First-principles data

DFT-r2SCAN predicts that BaNa₂P₂ [I4/mmm] has a m_h* along the lightest direction of 0.39 m0, a hole effective mass in the heaviest direction of 3.22 m0, a m*_DOS,h of 2.33 m0, an energy separation between the highest and second-highest valence bands at the VBM k-point of 1.29 eV, a smallest energy separation to the next band among states near the valence band maximum of 0.93 eV and an absolute VBM offset between spin channels of 0.00 eV.
a calculation of effective masses (r2SCAN on HSE06's structure, without spin-orbit coupling) gives Sr₂TlSbO₆ [R3] a m_h* along the lightest direction of 9.96 m0, a hole effective mass in the heaviest direction of 13.18 m0, an energy separation between the highest and second-highest valence bands at the VBM k-point of 0.17 eV, a closest approach in energy of the next band to the lowest conduction band in the vicinity of the CBM of 3.36 eV and a smallest energy separation to the next band among states near the valence band maximum of 0.00 eV.
a calculation of effective masses (r2SCAN on HSE06's structure, without spin-orbit coupling) gives Ba2GaGeN [P21/m] a m_h* along the lightest direction of 0.09 m0, a hole effective mass in the heaviest direction of 23.92 m0, an energy separation between the highest and second-highest valence bands at the VBM k-point of 0.58 eV, a closest approach in energy of the next band to the lowest conduction band in the vicinity of the CBM of 0.00 eV, a smallest energy separation to the next band among states near the valence band maximum of 0.40 eV and an average effective mass of the heavier carrier (r2SCAN) of 0.45 m0.
a calculation of effective masses (r2SCAN on HSE06's structure, without spin-orbit coupling) gives 2H-CuYO₂ [P6₃/mmc] a m_h* along the lightest direction of 2.62 m0, a hole effective mass in the heaviest direction of 11.95 m0, an energy separation between the highest and second-highest valence bands at the VBM k-point of 0.00 eV, a closest approach in energy of the next band to the lowest conduction band in the vicinity of the CBM of 0.47 eV, a smallest energy separation to the next band among states near the valence band maximum of 0.00 eV and an abs(E_c↑ − E_c↓) of 0.00 eV.
a calculation of effective masses (r2SCAN on HSE06's structure, without spin-orbit coupling) predicts that GeSi₂N₄ [Fd3̄m] has a m_h* along the lightest direction of 0.84 m0, a hole effective mass in the heaviest direction of 0.84 m0, an energy separation between the highest and second-highest valence bands at the VBM k-point of 0.51 eV, a minimum vertical separation between the two lowest conduction bands near the CBM (r2SCAN) of 0.31 eV and a smallest energy separation to the next band among states near the valence band maximum of 0.00 eV.
r2SCAN+D4 gives MoO₃ [I4mm] a m_h* along the lightest direction of 1.04 m0, an energy separation between the highest and second-highest valence bands at the VBM k-point of 1.68 eV and an avg. intralayer hole eff. mass of 1.04 m0.
a calculation of effective masses (r2SCAN on HSE06's structure, without spin-orbit coupling) gives perovskite-type NbRbO₃ [Amm2] a m_h* along the lightest direction of 1.53 m0, a hole effective mass in the heaviest direction of 2.63 m0, an energy separation between the highest and second-highest valence bands at the VBM k-point of 0.06 eV, a closest approach in energy of the next band to the lowest conduction band in the vicinity of the CBM of 0.42 eV and a smallest energy separation to the next band among states near the valence band maximum of 0.06 eV.
a calculation of effective masses (r2SCAN on HSE06's structure, without spin-orbit coupling) gives chalcopyrite ZnGeP₂ [I4̄2d] a m_h* along the lightest direction of 0.35 m0, a hole effective mass in the heaviest direction of 0.42 m0, an energy separation between the highest and second-highest valence bands at the VBM k-point of 0.10 eV, a closest approach in energy of the next band to the lowest conduction band in the vicinity of the CBM of 0.00 eV, a smallest energy separation to the next band among states near the valence band maximum of 0.04 eV and an average effective mass of the heavier carrier (r2SCAN) of 0.40 m0. In experiments on it, the hole mass is 0.5 m_e (260 to 430 K, transport).
a calculation of effective masses (r2SCAN on HSE06's structure, without spin-orbit coupling) predicts that cubic SnBaO₃ has a m_h* along the lightest direction of 1.93 m0, a hole effective mass in the heaviest direction of 1.93 m0, an energy separation between the highest and second-highest valence bands at the VBM k-point of 0.00 eV, a closest approach in energy of the next band to the lowest conduction band in the vicinity of the CBM of 3.84 eV, a smallest energy separation to the next band among states near the valence band maximum of 0.00 eV and an abs(E_c↑ − E_c↓) of 0.00 eV.
a calculation of effective masses (r2SCAN on HSE06's structure, without spin-orbit coupling) predicts that AlInCd₂S₄ [I4̄2m] has a m_h* along the lightest direction of 0.46 m0, a hole effective mass in the heaviest direction of 4.25 m0, an energy separation between the highest and second-highest valence bands at the VBM k-point of 1.92 eV, a closest approach in energy of the next band to the lowest conduction band in the vicinity of the CBM of 1.05 eV and a r2SCAN minimum direct VB1–VB2 splitting near the VBM of 1.84 eV.
a calculation of effective masses (r2SCAN on HSE06's structure, without spin-orbit coupling) gives TiPbO₃ [R3m] a m_h* along the lightest direction of 0.57 m0, a hole effective mass in the heaviest direction of 0.70 m0, an energy separation between the highest and second-highest valence bands at the VBM k-point of 1.40 eV, a closest approach in energy of the next band to the lowest conduction band in the vicinity of the CBM of 0.00 eV and a smallest energy separation to the next band among states near the valence band maximum of 1.31 eV.
a calculation of effective masses (r2SCAN on HSE06's structure, without spin-orbit coupling) gives defect chalcopyrite Al₂ZnSe₄ a m_h* along the lightest direction of 1.16 m0, a hole effective mass in the heaviest direction of 1.27 m0, an energy separation between the highest and second-highest valence bands at the VBM k-point of 0.00 eV, a closest approach in energy of the next band to the lowest conduction band in the vicinity of the CBM of 0.42 eV, a smallest energy separation to the next band among states near the valence band maximum of 0.00 eV and an average effective mass of the heavier carrier (r2SCAN) of 1.23 m0.
a calculation of effective masses (r2SCAN on HSE06's structure, without spin-orbit coupling) predicts that Ba3SeS2 [P-3m1] has a m_h* along the lightest direction of 1.09 m0, a hole effective mass in the heaviest direction of 1.22 m0, an energy separation between the highest and second-highest valence bands at the VBM k-point of 0.00 eV, a minimum vertical separation between the two lowest conduction bands near the CBM (r2SCAN) of 1.38 eV, a smallest energy separation to the next band among states near the valence band maximum of 0.00 eV and an abs(E_c↑ − E_c↓) of 0.00 eV.
a calculation of effective masses (r2SCAN on HSE06's structure, without spin-orbit coupling) gives In₂HgS₄ [Fd3̄m] a m_h* along the lightest direction of 1.15 m0, a hole effective mass in the heaviest direction of 1.15 m0, an energy separation between the highest and second-highest valence bands at the VBM k-point of 0.39 eV, a closest approach in energy of the next band to the lowest conduction band in the vicinity of the CBM of 0.71 eV, a smallest energy separation to the next band among states near the valence band maximum of 0.00 eV and an average effective mass of the heavier carrier (r2SCAN) of 1.15 m0.
a calculation of effective masses (r2SCAN on HSE06's structure, without spin-orbit coupling) predicts that Mg₂SiO₄ [Cmc2₁] has a m_h* along the lightest direction of 0.78 m0, a hole effective mass in the heaviest direction of 28.59 m0, an energy separation between the highest and second-highest valence bands at the VBM k-point of 0.12 eV, a closest approach in energy of the next band to the lowest conduction band in the vicinity of the CBM of 1.64 eV and a smallest energy separation to the next band among states near the valence band maximum of 0.00 eV.
a calculation of effective masses (r2SCAN on HSE06's structure, without spin-orbit coupling) predicts that ZnS [P4₂/mnm] has a m_h* along the lightest direction of 1.30 m0, a hole effective mass in the heaviest direction of 1.37 m0 and an energy separation between the highest and second-highest valence bands at the VBM k-point of 0.00 eV. Experiment gives ZnS (phase not stated) a hole mass of 0.58 m_e.